First-principles data

Calculations on cleavage fracture along a (100) sheet of H_i defects in Mo (Im-3m, No. 229) (Γ_H = 2.52 nm⁻² (1 per 4 primitive 2D cells), cell charge q = 0, cleaved between atomic planes spaced by 1.58 Å) with r2SCAN meta-GGA (remark: not checked against measurements; r2SCAN probably overstates the clean faces' magnetism) yield an energy per unit cross-sectional area to cleave into two relaxed surfaces of 6.23 J m-2.
Calculations on the reaction AlH3(N(CH3)3)* → AlH3* + N(CH3)3* on Al/Co-terminated CoAl(110) precovered with 17.6 Co per nm² (0.91 nm² cell) with harmonic transition-state theory on optB88-vdW//rev-vdW-DF2 (remark: the same calculation in rev-vdW-DF2 missed its lab check on clean surfaces' barriers; an adsorbed state may be short-lived; it may split as it lands; the barrier may be far too high, as the path may not begin at the reactant's lowest pose; the path may rise further; only an estimate, as no saddle converged; may be too fast, as any rise to the separated fragments isn't counted; further bonds break past the saddle) yield a log10 of the forward rate constant in s⁻¹ at 200 °C of -21.5, a log10 of the forward rate constant in s⁻¹ at 300 °C of -15.6 and a log10 of the forward rate constant in s⁻¹ at 400 °C of -11.4.
Calculations on C on N's site next to Zr on Al's site in wurtzite AlN (P63mc) (charge -1, spin 1/2, about Cs symmetry, nucleus: N with 3 Al at 1.84 to 1.88 Å and 1 Zr at 2.09 Å, 2.09 Å from the atom with the most spin, mean of 2 alike) with r2SCAN on HSE06 geometries yield a ¹⁴N NQCC of -0.94 MHz and a net unpaired spin inside the atomic Voronoi polyhedron of 0.048 electrons.
With DD-r2SCAN, we obtain for Sn on Y's site in cubic Y2O3 (Ia-3) (on the Y site with 6 O neighbours at a mean 2.28 Å, net spin 1 μB at charge 0 and 0 μB at charge -1) (remark: one charge is never the lowest (negative U)) a charge-state transition level (0/-1) referenced to the VBM of 4.34 eV and a charge-state transition level (0/-1) under the CBM of 2.48 eV.
Calculations on the reaction O-Zr(NMe2)3* + O3 → O-Zr(NMe2)2(NMeCH2-OOOH)* (oxidant's insertion; following O-H* + Zr(NMe2)4 → O-Zr(NMe2)3* + HNMe2; the grafted Zr is bonded to one O and one OH of the surface) on α-cristobalite SiO2(101) with 4.9 single silanols per nm² (1.63 nm² cell) with transition-state theory on rev-vdW-DF2//r2SCAN+rVV10 (remark: not checked against measurements; a higher saddle may lie on the way; a lower path may exist; a spin crossing wasn't calculated; an electron probably moves on adsorption; its electronic state is in doubt; one determinant describes ozone poorly; other bonds change too; the starting surface has a lower form; the surface has already gained unpaired spins) yield a log₁₀ of the first-order rate constant for reaction from the adsorbed state, in s⁻¹, at 100 °C of 2.4, a log₁₀ of the first-order rate constant for reaction from the adsorbed state, in s⁻¹, at 200 °C of 4.7, a log₁₀ of the first-order rate constant for reaction from the adsorbed state, in s⁻¹, at 300 °C of 6.2 and a log₁₀ of the first-order rate constant for reaction from the adsorbed state, in s⁻¹, at 400 °C of 7.3.
Calculations on the reaction SiH4* → SiH3* + H* on Si-terminated C54-TiSi2(111) precovered with 3.9 (Cp) per nm² (A = 1.82 nm²) with RPBE//rev-vdW-DF2 (remark: the layer has a lower arrangement that the search missed; the saddle has no imaginary mode on a rigid slab; the barrier may be too low, as DFT didn't follow the whole path; the reactant is unbound in this method, so this means little) yield an activation energy from the adsorbed reactant of 1.61 eV.
With r2SCAN + T-matrix, we obtain for an As-on-Ga substitution (AsGa) in corundum-type Ga₂O₃ (charge state +2) (remark: not checked against measurements; the defect's scattering is probably a little low; a charged defect's resonance can depend on the cell's size) a lowest-lying phonon scattering resonance frequency, phase-shift derived, sharp or broad of 4.1 THz.
With RPBE//rev-vdW-DF2, we obtain for the elementary step Ta(NH₂)I₅* → Ta(NH)I₅* + H* on the N-terminated (10-11) surface of ε-phase TaN (remark: only an estimate, as no saddle converged) an activation energy from the adsorbed reactant of 0.41 eV.